Calculated properties

Crystal & System & Functional & Remark & ΔE(free molecule + empty glass → pre-reaction complex) [eV] \\
\hline
BPSG (Si$_{28}$B$_{6}$P$_{4}$O$_{75}$ model, Si:B:P = 14:3:2) & reaction B-O + H2 → B-H + H-O of one molecule with one B-O bond, for cleavage of one typical 1.37 Å bond between the B under attack (bound to 3 O) and the departing O (bound to 1 B and 1 Si, bond angle 138°) & rev-vdW-DF2 on r2SCAN+rVV10 geometries & not checked against measurements; the glass is a bond-switching model & -0.06 \\
amorphous GeSe2 & reaction Se-Se + HF → Se-F + H-Se of one molecule with one Se-Se bond, at one 2.36 Å bond picked as typical, with the attacked Se bonded to 1 Se and 1 Ge, and the leaving Se to 1 Ge and 1 Se at an angle of 98° to the bond & r2SCAN+rVV10 & not checked against measurements; a learned potential made the glass & -0.39 \\
amorphous Al2O3 & reaction Al-O + HCl → Al-Cl + H-O of one molecule with one Al-O bond, at one 1.77 Å bond picked for a low transition state, with the attacked Al bonded to 4 O, and the leaving O to 3 Al at angles of 91° and 138° to the bond & r2SCAN+rVV10 & not checked against measurements; a learned potential made the glass; other bonds change too; the search is unsure in glasses with a metal & 0.45 \\
hydrogenated amorphous silicon carbide (SiC:H) with 42% H (modelled as Si40C44H60) & reaction Si-Si + NH3 → Si-NH2 + H-Si of one molecule with one Si-Si bond, at one 2.31 Å bond picked as typical, with the attacked Si bonded to 1 H, 2 C and 1 Si, and the leaving Si to 2 C and 2 Si at angles of 103°, 113° and 114° to the bond & rev-vdW-DF2 on r2SCAN+rVV10 geometries & not checked against measurements; the glass is a bond-switching model & 0.02 \\
amorphous phase of Si$_{2}$N$_{2}$O & reaction Si-N + H2O → Si-OH + H-N of one molecule with one Si-N bond, for one 1.87 Å Si–N linkage singled out for a low-lying reaction product, its attacked Si joined to 1 O and 3 N and its outgoing N bridging 3 Si at 89° and 153° to the linkage & r2SCAN+rVV10 & not checked against measurements; a learned potential made the glass & -0.51 \\
amorphous silicon oxyfluoride (SiOF) whose F atomic fraction is 7% (represented by Si$_{36}$F$_{8}$O$_{68}$) & reaction Si-O + HCl → Si-Cl + H-O of one molecule with one Si-O bond, single reaction site picked for a low TS: breaking bond 1.62 Å, first shell of attacked Si 4 O, first shell of leaving O 2 Si, angle at leaving atom 131° & rev-vdW-DF2 on r2SCAN+rVV10 geometries & not checked against measurements; the glass is a bond-switching model & -0.29 \\
amorphous phase of Na$_{2}$Si$_{2}$O$_{5}$ & reaction Na-O + H2O → Na-OH + H-O of one molecule with one Na-O bond, at a representative 2.2 Å Na–O bond, with the attacked Na coordinated by 6 O, and the leaving O by 1 Si and 3 Na at 93°, 103° and 124° to that bond & r2SCAN+rVV10 & not checked against measurements; a learned potential made the glass; other bonds change too; the search is unsure in glasses with a metal & -0.91 \\
hydrogenated amorphous silicon carbonitride (a-SiCN:H, 39 at.% H, Si$_{36}$N$_{22}$C$_{28}$H$_{54}$ cell) & reaction Si-H + CH3OH → Si-OCH3 + H2 of one molecule with one Si-H bond, at one 1.49 Å bond picked for a low product, with the attacked Si bonded to 1 H, 1 N and 2 C, and the leaving H to 1 Si & rev-vdW-DF2 on r2SCAN+rVV10 geometries & not checked against measurements; the glass is a bond-switching model & -0.53 \\
methyl-terminated OSG (SiCOH) with Me/Si ≈ 0.67 (Si$_{27}$C$_{18}$O$_{45}$H$_{54}$ cell) & reaction Si-O + HF → Si-F + H-O of one molecule with one Si-O bond, representative scissile bond of 1.63 Å, attacked Si center bearing 3 O and 1 C, departing O 2-fold coordinated by Si with a bond angle of 148° & rev-vdW-DF2 on r2SCAN+rVV10 geometries & not checked against measurements; the glass is a bond-switching model & 0.38 \\
amorphous phase of Hf$_{2}$Si$_{2}$O$_{5}$N$_{2}$ & reaction Si-O + H2O → Si-OH + H-O of one molecule with one Si-O bond, single site chosen for low TS energy: bond length 1.64 Å, attacked Si bound to 3 O and 1 N, leaving O bound to 1 Si and 2 Hf at 90° and 138° to the reacting bond & r2SCAN on r2SCAN+rVV10 geometries & not checked against measurements; a learned potential made the glass; other bonds change too; the search is unsure in glasses with a metal & -0.64 \\
a-SiO_x with x = 1.5 (simulation cell: Si$_{44}$O$_{66}$) & reaction Si-O + HF → Si-F + H-O of one molecule with one Si-O bond, at one 1.65 Å bond picked for a low product, with the attacked Si bonded to 2 O and 2 Si, and the leaving O to 2 Si at an angle of 153° to the bond & r2SCAN+rVV10 & not checked against measurements; the glass is a bond-switching model & -0.43 \\
amorphous Si$_{28}$B$_{24}$N$_{54}$C$_{8}$H$_{10}$ cell representing SiBCN with 8 at.% H & reaction B-C + H2 → B-H + H-C of one molecule with one B-C bond, one typical scissile bond (1.61 Å), attack at B bearing 2 N and 1 C, leaving-group C attached to 1 B and 3 Si at 102°, 110° and 132° to the scissile bond & PBE0-D3(BJ) on r2SCAN+rVV10 geometries & not checked against measurements; the glass is a bond-switching model; this glass's gap and easiest reactions may be those of defects & -0.18 \\
amorphous Si$_{40}$O$_{40}$N$_{18}$C$_{10}$H$_{14}$ cell representing SiOCN with 11 at.% H & reaction Si-N + NH3 → Si-NH2 + H-N of one molecule with one Si-N bond, at one 1.75 Å bond picked for a low transition state and for a low product, with the attacked Si bonded to 2 O and 2 N, and the leaving N to 3 Si at angles of 125° and 126° to the bond & r2SCAN+rVV10 & not checked against measurements; the glass is a bond-switching model & -0.66 \\
hydrogenated amorphous silicon nitride (SiN:H) with 20% H (modelled as Si44N62H26) & reaction Si-N + H2S → Si-SH + H-N of one molecule with one Si-N bond, at one 1.79 Å bond picked for a low transition state, for a low product and as typical, with the attacked Si bonded to 1 H and 3 N, and the leaving N to 1 H and 2 Si at angles of 109° and 136° to the bond & r2SCAN+rVV10 & not checked against measurements; the glass is a bond-switching model; includes a lasting rearrangement of the glass & -0.02 \\
amorphous phase of HfO$_{2}$ & reaction Hf-O + H2 → Hf-H + H-O of one molecule with one Hf-O bond, one site picked for a low-lying product, d(Hf–O) = 1.91 Å, ∠Hf–O–Hf = 140°, attacked Hf bound to 6 O, leaving O to 2 Hf & r2SCAN on r2SCAN+rVV10 geometries & not checked against measurements; a learned potential made the glass; other bonds change too; the search is unsure in glasses with a metal & 0.96 \\
amorphous phase of Si$_{3}$N$_{4}$ & reaction Si-N + H2S → Si-SH + H-N of one molecule with one Si-N bond, single typical site: bond length 1.74 Å, Si under attack with 4 N neighbors, departing N with 3 Si neighbors and angles to the bond of 109° and 130° & PBE0-D3(BJ) on r2SCAN+rVV10 geometries & not checked against measurements; a learned potential made the glass; other bonds change too & 3.06 \\